Pb6Sn2Se3Te5 (Amm2)
functional: PET-OMat-S (machine-learned potential)
lowest ω_opt(Γ) (< 0 if imaginary): -33.85 cm-1

1T-TaS2 (P-3m1), at 8 GPa
functional: PBE+D3(BJ)
lowest ω_opt(Γ) (< 0 if imaginary): 253.0 cm-1

GaIn2Sb3 (I-4m2, no. 119)
functional: PBEsol+D3
lowest ω_opt(Γ) (< 0 if imaginary): 35.00 cm-1

Al2LuO6Y (I-42m, no. 121)
functional: r2SCAN meta-GGA
lowest ω_opt(Γ) (< 0 if imaginary): -190.6 cm-1

Bi2Te3, sheet, +0.5% biaxial strain in its plane
functional: PET-OMat-S+D3(BJ) (machine-learned potential)
lowest ω_opt(Γ) (< 0 if imaginary): 36.89 cm-1

CHfNTi (P4/mmm, no. 123), under biaxial strain of +2% in the (001) plane
functional: PET-MAD-S 1.6 (machine-learned potential)
lowest ω_opt(Γ) (< 0 if imaginary): 191.9 cm-1

wurtzite gallium(III) phosphide, uniaxially strained by +1.6% along [11-20]
functional: DFT (PBEsol)
lowest ω_opt(Γ) (< 0 if imaginary): 72.96 cm-1

wurtzite zinc telluride, uniaxially strained by -2% along [0001]
functional: PET-OMat-S+D3(BJ) (machine-learned potential)
lowest ω_opt(Γ) (< 0 if imaginary): 26.09 cm-1

cobalt monoselenide (CoSe) (P63/mmc, no. 194), at 4 GPa
functional: PET-OMat-S (machine-learned potential)
lowest ω_opt(Γ) (< 0 if imaginary): 99.04 cm-1

ordered ZnS0.5Te0.5 (R3m, no. 160)
functional: DFT (PBEsol)
lowest ω_opt(Γ) (< 0 if imaginary): 48.76 cm-1

tantalum(IV) oxide (TaO2), 2D sheet
functional: SevenNet-l3i5 (machine-learned potential)
lowest ω_opt(Γ) (< 0 if imaginary): 248.4 cm-1

Al2BN3, 2D sheet, +2% in-plane biaxial strain
functional: PET-MAD-S 1.6 (machine-learned potential)
lowest ω_opt(Γ) (< 0 if imaginary): 194.1 cm-1

ScInAlN3 (Imm2)
functional: PET-OMat-S (machine-learned potential)
lowest ω_opt(Γ) (< 0 if imaginary): -158.5 cm-1

Al4CoCu2Rh (P4/mmm, no. 123)
functional: SevenNet-l3i5 (machine-learned potential)
lowest ω_opt(Γ) (< 0 if imaginary): 18.30 cm-1

NiTi2 (Fm-3m, no. 225)
functional: PET-MAD-S 1.6 (machine-learned potential)
lowest ω_opt(Γ) (< 0 if imaginary): 204.6 cm-1

2H-carborundum, uniaxially strained by -0.75% along [11-20]
functional: DFT (PBEsol)
lowest ω_opt(Γ) (< 0 if imaginary): 252.5 cm-1
average high-frequency dielectric constant: 7.147
polarization-averaged long-wavelength refractive index: 2.673
observed: unstrained SiC (2H, P63mc): electronic permittivity = 6.51 (in the basal plane), refractive index = 2.6686 (at 500 nm)

anhydrite (calcium sulphate) (Cmcm, no. 63), under biaxial strain of -2.4% in the (001) plane
functional: DFT (PBEsol)
lowest ω_opt(Γ) (< 0 if imaginary): 64.03 cm-1
average high-frequency dielectric constant: 2.790
polarization-averaged long-wavelength refractive index: 1.670
observed: unstrained CaSO4 (anhydrite, Cmcm): electronic permittivity = 2.5 (polycrystal, at optical frequencies), refractive index = 1.58 (at 589 nm, single listed index)

NSTa (P21/c, no. 14)
functional: DFT-LDA
lowest ω_opt(Γ) (< 0 if imaginary): 124.1 cm-1

RuCuAl2 (P4/mmm), -3% biaxial strain in the (100) plane, other dimensions held
functional: DFT (PBE)
lowest ω_opt(Γ) (< 0 if imaginary): 156.5 cm-1

paraelectric LiNbO3 (R-3c)
functional: DFT (PBEsol)
lowest ω_opt(Γ) (< 0 if imaginary): -199.1 cm-1

Pb7Pt2Sn (Cm, no. 8)
functional: PET-OMAD-S (machine-learned potential)
lowest ω_opt(Γ) (< 0 if imaginary): 37.81 cm-1

MoS2, sheet, +0.8% biaxial strain in its plane
functional: DFT (PBEsol)
lowest ω_opt(Γ) (< 0 if imaginary): 282.8 cm-1

Hf3IrSi4 (Pm, no. 6)
functional: PET-OMat-S (machine-learned potential)
lowest ω_opt(Γ) (< 0 if imaginary): 75.92 cm-1

Ba2Cl6CsRb (P4/mmm, no. 123)
functional: PET-OMAD-S+D3(BJ) (machine-learned potential)
lowest ω_opt(Γ) (< 0 if imaginary): -49.93 cm-1